According to HSE06, rhombohedral Al4C3 (R-3m) has a Nv*K* (electrons, HSE06) of 3.9, an effective mass m* of electrons along the axis of smallest mass from the HSE06 hybrid functional of 0.28 m0, a maximum eigenvalue of the electron effective mass tensor at the HSE06 level of 0.97 m0, a HSE06 minimum direct CB1–CB2 splitting near the CBM of 1.49 eV, an assured Nv*K* for electrons (HSE06) of 3.9 and an assured m*_DOS,e (HSE06) of 0.92 m0.
At the r²SCAN level, a (101) slab of beta1-NiZn (P4/mmm) shows an E_ads of H₂O (r2SCAN) of -0.32 eV, an E_ads of NH₃ (r2SCAN) of -0.73 eV and an E_ads(H₂O) − E_ads(NH₃) (r2SCAN) of 0.406 eV.
At the r2SCAN+rVV10 level, infinite-layer CaCuO₂ shows a ρ of 4.89 g cm⁻³, an energy above the convex hull of competing phases of 8 meV/atom and an energy of cohesion of 5.07 eV atom⁻¹.
According to RPBE, a (001) slab of HfBi intermetallic (P4/nmm) has a DFT-RPBE adsorption energy E_ads of O of 0.16 eV.
According to the study of a defect (r2SCAN, against HSE06's band edges), substitutional vanadium on the Sn site in tin disulfide (Fd3̄m) has an E_f(defect) at EF = (EV + EC)/2 for the most favorable chemical potentials of 0.89 eV.
At the PBEsol level, the scandium germanide Sc₅Ge₄ (Pnma) shows a computed VBM–CBM gap of 0.0 eV.
According to r2SCAN+rVV10, against HSE06's band edges, interstitial Co in Cu2HgSiTe2Se2 (C2) has a donor depth below Ec of 0.06 eV and a deepest defect transition level, from the nearer of the VBM and CBM of 0.06 eV.
At the r²SCAN level, YTaPt6 (P4/mmm) shows a total magnetic moment per atom of 0.0 μ_B/atom.
According to r²SCAN, a (101) slab of tantalum gallium boride Ta₄GaB (P4/mcc) has an electron work function of 3.9 eV.
At the r2SCAN+rVV10 level, the potassium manganese sulfide K₂MnS₂ (Ibam) shows a bulk modulus B0 of 30 GPa.
At the r2SCAN+U level, the erbium molybdenum fluoride ErMoF₆ (Fm3̄m) (remark: 4f moments left out) shows a total magnetic moment per atom of 0.0 μ_B/atom.
At the r²SCAN level, a (101̄7) slab of Fe₄CoAl₂ intermetallic (R3̄m) shows a surface energy γ of 2.2 J m⁻².